Within TASK on r2SCAN geometries, heavily Si-doped α-Ga2O3 (R-3c), [Si] = 6.5×10²⁰ cm⁻³ (1.56% of Ga sites) (periodic charge-neutral doping, pristine r2SCAN lattice constants, SOC not included) (remark: the same calculation in HSE06 missed its lab check) is found to have an optical effective mass along the c axis (undoped host, rigid bands, same electron concentration) of 0.401 mₑ and an optical effective mass normal to c of the undoped host at the same electron density in the rigid-band approximation of 0.382 mₑ.
wurtzite CdSe (P63mc) with I on 2.78% of the Se sites (4.9×10²⁰ cm⁻³) (periodic array of neutral dopants, at the undoped r2SCAN+rVV10 lattice, no spin-orbit coupling) was studied in HSE06 on r2SCAN geometries (remark: this method missed its lab check), where its optical effective mass along the c axis (undoped host, rigid bands, same electron concentration) equals 0.294 mₑ and its optical effective mass normal to c of the undoped host at the same electron density in the rigid-band approximation equals 0.326 mₑ.
Within LAK on r2SCAN geometries, rutile GeO2 (P42/mnm) doped with F on 2.08% of the O sites (1.5×10²¹ cm⁻³) (periodic charge-neutral doping, pristine r2SCAN lattice constants, SOC not included) (remark: the same calculation in HSE06 missed its lab check) is found to have an optical effective mass along the c axis (undoped host, rigid bands, same electron concentration) of 0.429 mₑ and an optical effective mass normal to c of the undoped host at the same electron density in the rigid-band approximation of 0.527 mₑ.
Mg-doped InAlP2 (P-4m2, 1.4×10²¹ cm⁻³, 12.5% of Al sites substituted) (ordered-alloy model without spin-orbit coupling, periodic arrangement of neutral dopant atoms, undoped bulk r2SCAN cell dimensions) was studied in r²SCAN (remark: the same calculation in HSE06 missed its lab check), where its c-axis optical mass m*_opt (undoped host, rigid bands, same hole concentration) equals 0.723 mₑ and its optical mass m*_opt normal to c (undoped host, rigid bands, same hole concentration) equals 0.680 mₑ.
Within LAK on r2SCAN geometries, InN (P63mc) with Si on 2.78% of the In sites (8.9×10²⁰ cm⁻³) (periodic array of neutral dopants, at the undoped r2SCAN lattice, no spin-orbit coupling) (remark: the same calculation in HSE06 missed its lab check) is found to have an optical effective mass along the c axis (undoped host, rigid bands, same electron concentration) of 0.391 mₑ and an optical effective mass normal to c of the undoped host at the same electron density in the rigid-band approximation of 0.425 mₑ.
α-Ga2O3 (R-3c) with a 6.25% Zr fraction on the Ga sublattice (2.6×10²¹ cm⁻³) (periodic charge-neutral doping, pristine r2SCAN lattice constants, SOC not included) was studied in LAK on r2SCAN geometries (remark: the same calculation in HSE06 missed its lab check; dopant states pin the Fermi level, so the carrier count is an estimate), where its optical effective mass along the c axis (undoped host, rigid bands, same electron concentration) equals 0.530 mₑ and its optical effective mass normal to c of the undoped host at the same electron density in the rigid-band approximation equals 0.496 mₑ.
Within LAK on r2SCAN+rVV10 geometries, HfS2 (P-3m1) with N replacing 5.56% of the S atoms, i.e. 1.7×10²¹ N atoms per cm³ (layered bulk crystal, periodic neutral dopants, pristine r2SCAN+rVV10 cell, no SOC) (remark: the same calculation in HSE06 missed its lab check) is found to have a c-axis optical mass m*_opt (undoped host, rigid bands, same hole concentration) of 0.611 mₑ and an optical mass m*_opt normal to c (undoped host, rigid bands, same hole concentration) of 1.26 mₑ.
GaAlAs2 (P-4m2) with Mg on 3.12% of the Ga sites (3.4×10²⁰ cm⁻³) (ordered alloy, periodic array of neutral dopants, at the undoped r2SCAN lattice, no spin-orbit coupling) was studied in TASK on r2SCAN geometries (remark: the same calculation in HSE06 missed its lab check), where its c-axis optical mass m*_opt (undoped host, rigid bands, same hole concentration) equals 0.460 mₑ and its optical mass m*_opt normal to c (undoped host, rigid bands, same hole concentration) equals 0.466 mₑ.
Within HSE06 on r2SCAN+rVV10 geometries, bromine-doped γ-InSe, R3m, with Br substituting for 3.12% of the Se atoms (5.3×10²⁰ /cm³) (bulk layered crystal, ordered array of neutral dopants, site bonded to 3 In in the upper half of its layer (along z), undoped r2SCAN+rVV10 lattice, site symmetry 3m, no SOC) (remark: this method missed its lab check; another form is close in energy, and other methods may prefer it) is found to have an optical effective mass along the c axis (undoped host, rigid bands, same electron concentration) of 0.320 mₑ and an optical effective mass normal to c of the undoped host at the same electron density in the rigid-band approximation of 0.336 mₑ.